compound, space group, method, result
BaZnSi, #187, HSE12, elastic stiffness c44 28.62 GPa; Hill-averaged Poisson ratio 0.199; polycrystalline longitudinal sound velocity 4.456 km s⁻¹; isotropic aggregate V_S 2.731 km s⁻¹; Debye temperature (elastic) 299.3 K
Sc3RhNi2, #123, MACE-MPA-0 (machine-learned potential), elastic stiffness c44 41.40 GPa; Hill-averaged Poisson ratio 0.321; polycrystalline longitudinal sound velocity 5.422 km s⁻¹; isotropic aggregate V_S 2.784 km s⁻¹; Debye temperature (elastic) 366.3 K
AgZrZn2, #123, PET-MAD-S 1.6 (machine-learned potential), elastic stiffness c44 62.54 GPa; Hill-averaged Poisson ratio 0.351
Zn5S3SeTe, #160, Stillinger-Weber (force field), elastic stiffness c44 27.19 GPa; Hill-averaged Poisson ratio 0.343; polycrystalline longitudinal sound velocity 5.604 km s⁻¹; isotropic aggregate V_S 2.740 km s⁻¹; Debye temperature (elastic) 325.4 K
CsKPdH2, #107, PET-OMAD-S (machine-learned potential), elastic stiffness c44 1.95 GPa; Hill-averaged Poisson ratio 0.324; polycrystalline longitudinal sound velocity 1.953 km s⁻¹; isotropic aggregate V_S 0.996 km s⁻¹; Debye temperature (elastic) 115.9 K
PdAgAl2, P4/mmm, PET-OMat-S (machine-learned potential), elastic stiffness c44 53.25 GPa; Hill-averaged Poisson ratio 0.388; polycrystalline longitudinal sound velocity 4.644 km s⁻¹; isotropic aggregate V_S 1.987 km s⁻¹; Debye temperature (elastic) 268.1 K
RbKSeS, #156, PET-MAD-S 1.6 (machine-learned potential), elastic stiffness c44 11.12 GPa; Hill-averaged Poisson ratio 0.245; polycrystalline longitudinal sound velocity 3.349 km s⁻¹; isotropic aggregate V_S 1.946 km s⁻¹; Debye temperature (elastic) 197.3 K
InGa3BSb5, #160, PET-OMat-S (machine-learned potential), elastic stiffness c44 22.32 GPa; Hill-averaged Poisson ratio 0.278; empirically estimated Vickers hardness 3.725 GPa; polycrystalline longitudinal sound velocity 3.841 km s⁻¹; isotropic aggregate V_S 2.131 km s⁻¹; Debye temperature (elastic) 230.4 K
CaZn3O4, #166, rigid-ion Morse (force field), elastic stiffness c44 96.55 GPa; Hill-averaged Poisson ratio 0.272; polycrystalline longitudinal sound velocity 6.732 km s⁻¹; isotropic aggregate V_S 3.766 km s⁻¹; Debye temperature (elastic) 577.2 K
La2GaNiB2N2, #115, SevenNet-0 (machine-learned potential), elastic stiffness c44 59.02 GPa; Hill-averaged Poisson ratio 0.345; polycrystalline longitudinal sound velocity 5.766 km s⁻¹; isotropic aggregate V_S 2.806 km s⁻¹; Debye temperature (elastic) 395.4 K
Mg4HgSTe4, R3m, PET-OMAD-S (machine-learned potential), elastic stiffness c44 10.12 GPa; Hill-averaged Poisson ratio 0.361; polycrystalline longitudinal sound velocity 3.502 km s⁻¹; isotropic aggregate V_S 1.635 km s⁻¹; Debye temperature (elastic) 173.9 K
GaZn2Ge, #160, DFT (PBEsol), elastic stiffness c44 7.20 GPa; direction-averaged ω_p 8.900 eV; Drude ħω_p (ab-plane component) 7.819 eV; Drude ħω_p (c-axis component) 10.74 eV; (ρλ)_avg over directions 7.903 10⁻¹⁶ Ω m²; basal-plane ρλ 10.05 10⁻¹⁶ Ω m²
In4NAs2P, P3m1, DFT (PBEsol), elastic stiffness c44 23.05 GPa; Hill-averaged Poisson ratio 0.328; empirically estimated Vickers hardness 3.910 GPa; polycrystalline longitudinal sound velocity 4.231 km s⁻¹; isotropic aggregate V_S 2.142 km s⁻¹; Debye temperature (elastic) 247.7 K
Ba2ScTaO6, #123, SevenNet-0 (machine-learned potential), elastic stiffness c44 88.25 GPa; Hill-averaged Poisson ratio 0.248; polycrystalline longitudinal sound velocity 6.104 km s⁻¹; isotropic aggregate V_S 3.535 km s⁻¹; Debye temperature (elastic) 479.9 K
Hf2TiC2, #166, PET-OMAD-S (machine-learned potential), elastic stiffness c44 44.18 GPa; Hill-averaged Poisson ratio 0.285; polycrystalline longitudinal sound velocity 5.055 km s⁻¹; isotropic aggregate V_S 2.773 km s⁻¹; Debye temperature (elastic) 385.1 K
Ti2CoIr3, #166, SevenNet-0 (machine-learned potential), elastic stiffness c44 57.51 GPa; Hill-averaged Poisson ratio 0.377; polycrystalline longitudinal sound velocity 4.860 km s⁻¹; isotropic aggregate V_S 2.163 km s⁻¹; Debye temperature (elastic) 296.3 K
W2CuPt, #123, PET-MAD-S 1.6 (machine-learned potential), elastic stiffness c44 120.0 GPa; Hill-averaged Poisson ratio 0.374
WRuAl, #107, PET-MAD-S 1.6 (machine-learned potential), elastic stiffness c44 148.2 GPa; Hill-averaged Poisson ratio 0.271; polycrystalline longitudinal sound velocity 5.314 km s⁻¹; isotropic aggregate V_S 2.978 km s⁻¹; Debye temperature (elastic) 407.0 K
Ru3CuAl2, P4/mmm, MACE-MPA-0 (machine-learned potential), elastic stiffness c44 129.8 GPa; Hill-averaged Poisson ratio 0.280; polycrystalline longitudinal sound velocity 6.336 km s⁻¹; isotropic aggregate V_S 3.502 km s⁻¹; Debye temperature (elastic) 489.2 K
NbCo4Al5, #123, MACE-MPA-0 (machine-learned potential), elastic stiffness c44 137.4 GPa; Hill-averaged Poisson ratio 0.267; polycrystalline longitudinal sound velocity 7.269 km s⁻¹; isotropic aggregate V_S 4.097 km s⁻¹; Debye temperature (elastic) 583.8 K
HfTa2V3C6, #123, PET-MAD-S 1.6 (machine-learned potential), elastic stiffness c44 103.4 GPa; Hill-averaged Poisson ratio 0.251; polycrystalline longitudinal sound velocity 6.706 km s⁻¹; isotropic aggregate V_S 3.868 km s⁻¹; Debye temperature (elastic) 585.7 K
TiCrSi3C5, #156, DFT (PBEsol), elastic stiffness c44 48.22 GPa; highest spin magnetic moment among all atomic sites 1.681 Bohr magnetons; Hill-averaged Poisson ratio 0.312; polycrystalline longitudinal sound velocity 9.266 km s⁻¹; isotropic aggregate V_S 4.845 km s⁻¹; Debye temperature (elastic) 726.1 K
Ta2VMoC4, #160, SevenNet-l3i5 (machine-learned potential), elastic stiffness c44 110.1 GPa; Hill-averaged Poisson ratio 0.343; polycrystalline longitudinal sound velocity 6.451 km s⁻¹; isotropic aggregate V_S 3.155 km s⁻¹; Debye temperature (elastic) 481.0 K
CoPt7, #139, EAM (force field), elastic stiffness c44 91.56 GPa; Hill-averaged Poisson ratio 0.382; polycrystalline longitudinal sound velocity 4.333 km s⁻¹; isotropic aggregate V_S 1.891 km s⁻¹; Debye temperature (elastic) 260.7 K